{"formula": "GaB2Sb3", "sg": "Cc", "xc": "DFT (PBEsol)", "density [g cm⁻³]": 6.029, "mean NN distance [angstrom]": 2.329, "unit-cell edge length a [angstrom]": 6.754, "lattice constant b [angstrom]": 11.74, "cell length c [angstrom]": 6.705, "angle β between the conventional lattice vectors a and c [°]": 108.9}
{"formula": "B20 CoSi", "sg": "P213", "observed": "density 6.6 g/cm³ (cubic), a = 4.447 Å (FeSi type (B20), X-ray diffraction)", "xc": "DFT (PBEsol)", "density [g cm⁻³]": 6.848, "mean NN distance [angstrom]": 2.297, "unit-cell edge length a [angstrom]": 4.386, "average Co-site bond length (7 nearest neighbors) [angstrom]": 2.350}
{"formula": "CuFeBr4", "sg": "Cmmm", "xc": "DFT (PBEsol)", "density [g cm⁻³]": 5.058, "mean NN distance [angstrom]": 2.484, "unit-cell edge length a [angstrom]": 8.437, "lattice constant b [angstrom]": 9.394, "cell length c [angstrom]": 3.637, "average Br-site bond length (3 nearest neighbors) [angstrom]": 2.578}
{"formula": "HfZrS4", "sg": "P3m1", "xc": "r²SCAN+D3(BJ)", "density [g cm⁻³]": 4.850, "mean NN distance [angstrom]": 2.549, "unit-cell edge length a [angstrom]": 3.648, "cell length c [angstrom]": 11.82, "average Zr-site bond length (6 nearest neighbors) [angstrom]": 2.557}
{"formula": "PdCo2NiSi8", "sg": "C2/m", "xc": "r2SCAN meta-GGA", "density [g cm⁻³]": 5.285, "mean NN distance [angstrom]": 2.301, "unit-cell edge length a [angstrom]": 12.73, "lattice constant b [angstrom]": 3.797, "cell length c [angstrom]": 6.680, "angle β between the conventional lattice vectors a and c [°]": 98.88}
{"formula": "SrZrCo4As4", "sg": "#12", "case": "antiferromagnetic order between adjacent (110) planes", "xc": "DFT (PBEsol)", "density [g cm⁻³]": 7.788, "mean NN distance [angstrom]": 2.413}
{"formula": "Y3Sc2GaN6", "sg": "P3m1", "xc": "DFT (PBE)", "density [g cm⁻³]": 5.510, "mean NN distance [angstrom]": 2.321, "unit-cell edge length a [angstrom]": 3.330, "cell length c [angstrom]": 16.02, "average Ga-site bond length (6 nearest neighbors) [angstrom]": 2.252}
{"formula": "Co2PCl", "sg": "#160", "xc": "rev-vdW-DF2", "density [g cm⁻³]": 4.624, "mean NN distance [angstrom]": 2.203, "unit-cell edge length a [angstrom]": 3.422, "cell length c [angstrom]": 19.58, "mean distance between the Co site and its first-shell neighbors [angstrom]": 2.227}
{"formula": "PtNi", "sg": "#166", "xc": "DFT (PBEsol)", "density [g cm⁻³]": 16.20, "mean NN distance [angstrom]": 2.602, "unit-cell edge length a [angstrom]": 2.679, "cell length c [angstrom]": 12.55, "average Pt-site bond length (12 nearest neighbors) [angstrom]": 2.640}
{"formula": "AuCu4", "sg": "#166", "xc": "DFT (PBEsol)", "density [g cm⁻³]": 11.67, "mean NN distance [angstrom]": 2.529, "unit-cell edge length a [angstrom]": 2.672, "cell length c [angstrom]": 31.16, "average Cu-site bond length (12 nearest neighbors) [angstrom]": 2.613}
{"formula": "Pd3Sn", "sg": "#187", "xc": "DFT-LDA", "density [g cm⁻³]": 11.28, "mean NN distance [angstrom]": 2.681, "unit-cell edge length a [angstrom]": 2.996, "cell length c [angstrom]": 8.290, "average Pd-site bond length (12 nearest neighbors) [angstrom]": 2.854}
{"formula": "ZrMoSe5", "sg": "I4mm", "xc": "DFT (PBEsol)", "density [g cm⁻³]": 3.442, "mean NN distance [angstrom]": 2.398, "unit-cell edge length a [angstrom]": 6.736, "cell length c [angstrom]": 12.38, "average Se-site bond length (2 nearest neighbors) [angstrom]": 2.466}